Formula & Space group & Case & Theory & Remark & Result \\
\hline
niobium monocarbide & No. 225 & vacancy-assisted manganese migration, replacing carbon, with a carbon-site vacancy as its partner & r2SCAN meta-GGA & - & Bader charge of Mn (at the transition state) -0.68 e; magnetic moment of Mn (at the transition state) 0 μB; relaxation volume (at the transition state) 12.3 Å³; shortest Mn-C distance (at the transition state) 1.95 Å; shortest Mn-Nb distance (at the transition state) 2.30 Å \\
W & Pm-3n & Mn migration by the vacancy mechanism, on W's site, paired with a vacancy of W & r2SCAN meta-GGA & - & Bader charge of Mn (in the lowest state) 0.09 e; magnetic moment of Mn (in the lowest state) 2.61 μB; relaxation volume (in the lowest state) -10.4 Å³; shortest Mn-W distance (in the lowest state) 2.77 Å \\
(101)-oriented α-cristobalite SiO$_{2}$ with a single-silanol surface concentration of 4.9 × 10¹⁴ cm⁻² & - & Mn atom (in C7H9Mn; bonded to 5 C, and to 2 O of the surface) of the adsorbed product of the step O-H* + Mn(EtCp)2 → O-Mn(EtCp)* + EtCpH, areal coverage of 0.61 per square nanometer & r²SCAN on r²SCAN+rVV10 geometries & the product may have lower forms & Bader charge of Mn (ground state) 1.36 e; local spin moment of Mn (ground state) 4.21 μB \\